Calculations on W4V9 (R-3m, No. 166) with r2SCAN yield a DOS at EF of 0.57 per eV per atom.
Calculations on Sc5SiTe4 (I4/m, No. 87) with r2SCAN yield a net magnetization of 0.034 T and a spin polarization ratio at the Fermi level of -7 %.